First-principles data

According to DFT-HSE06, Cu8NbTaTi2 (#12) has a calculated bandgap of 0.00 eV.